DFT results

crystal; symmetry; case; functional; remark; result
α-cristobalite SiO₂(101) slab bearing 4.9 NH₂ per square nanometer of surface; -; band of the symmetric N-H stretch of NH2 bonded to Hf and Si (one mode per cell) at the reacting site after the step N-H* + HfCl4 → N-HfCl3* + HCl, 1.6 nm² surface cell; GGA-PBEsol; "such values missed their lab check in r2SCAN+rVV10; one of several forms of this termination; the product may have lower forms"; harmonic vibrational wavenumber ν̃ 3259 1/cm
otherwise H-passivated (110) surface of Si; -; band of the scissor of SiH2 bonded to Ge and Si (one mode per cell) at the reacting site after the step Si2H6(g) → Si2H5* + H* (at two bonded surface atoms (bare Ge and bare Ge)), 1.3 nm² surface cell; r²SCAN+rVV10; the product may have lower forms; "harmonic vibrational wavenumber ν̃ 910 1/cm; harmonic frequency with H replaced by D 663 1/cm"
4H-silicon carbide; -; B–F complex (B_Si–F_C), 4H polytype, charge 0, Cs symmetry, local vibrational mode: the highest of 2, mostly of atoms other than the defect's B and F, in a phonon gap; HSE06 at r²SCAN's lattice; its lab check passed, but had no case like this; ω_harm 724 1/cm
hydroxylated α-Al₂O₃(0001) surface with 15.3 bridging OH groups per nm²; -; "band of the skeletal bend at Al bonded to six O (mixed with the Hf-O stretch of O bonded to two Al and Hf; Al-O stretch of O bonded to two Al and Hf; one mode per cell) at the reacting site after the step O-H* + HfCl4 → O-HfCl3* + HCl, 1.4 nm² surface cell"; rev-vdW-DF2; "such values missed their lab check in r2SCAN+rVV10; the product may have lower forms"; harmonic vibrational wavenumber ν̃ 738 1/cm
beta-Si3N4; P63/m; C on N's site next to interstitial O, charge +2, C1 symmetry, local vibrational mode: the highest of 2, shared by the defect's O and C; r2SCAN meta-GGA; -; "ω_harm 1221 1/cm; harmonic frequency with ¹³C substituted for ¹²C at the defect C atom 1192 1/cm; harmonic wavenumber after ¹⁶O → ¹⁸O isotopic substitution of the defect's oxygen 1204 1/cm"
monoclinic hafnia; P2₁/c; Sn–N complex (Sn_Hf–Nᵢ), charge +3, C1 symmetry, local vibrational mode: the 2nd highest of 2; PBEsol at r²SCAN's lattice; "its lab check passed, but had no case like this; the structure may be metastable in r2SCAN; may lie within the host's longitudinal optical band"; harmonic vibrational frequency (96-site supercell, single k-point) 862 1/cm